DFT results

Task: estimate the HISS+SOC result for Ni₂Nb₄S₈TeSe₃ (P1) (remark: doubtful: it includes the strain energy of another functional's geometry).
Answer: excess enthalpy over a mechanical mixture of C2/m NiNb₂S₄Se₂ and C2/m NiNb₂S₄Te₂ 0.190 meV per atom

Q: What does PET-OMat-S (machine-learned potential) give for NiNb₂S₄TeSe (P-1) (remark: doubtful: it includes the strain energy of another functional's geometry)?
A: The excess enthalpy over a mechanical mixture of C2/m NiNb₂S₄Se₂ and C2/m NiNb₂S₄Te₂ is 1.719 meV per atom.